We ran vdW-DF on the (11-20) RhCoCu2Al6 surface (P3m1) (8.1 Å film) (remark: doubtful) and found that its density of states within about 0.2 eV of the Fermi level is 0.460 states/eV per atom.
We ran MVS on the (1 1 0) Ta2WC3 surface (I4/mmm) (8.8 Å film) and found that its density of states within about 0.2 eV of the Fermi level is 0.404 states/eV per atom.
When the (1 1 0) Sc4PS4 surface (I4/m) (17.3 Å film) is calculated with hybrid DFT (HSE06), the density of states within about 0.2 eV of the Fermi level is 0.254 states/eV per atom.
We ran DFT-PBEsol on a (001) film of Hf2Pd2Au (about 10 Å thick (on the ordered crystal's own axes), with Cu for the outermost Au) and found that its density of states within about 0.2 eV of the Fermi level is 0.787 states/eV per atom.